| Crystal | Case | Method | Remark | Transition level below conduction band (+1/-1) [eV] |
|---|---|---|---|---|
| fluorine-on-oxygen substitutional defect in amorphous indium-gallium-zinc oxide (In:Ga:Zn molar ratio of 1:3:2) | original O-site coordination: 1 Ga + 3 Zn at 1.89, 1.99, 1.99 and 2.00 Å, respectively | r²SCAN | a learned potential made the glass; not checked against measurements; one site in one model; one of its charges may have a lower form; the ion has left its site, so it's more like an interstitial near a neutral vacancy; includes a lasting rearrangement of the glass | -0.92 |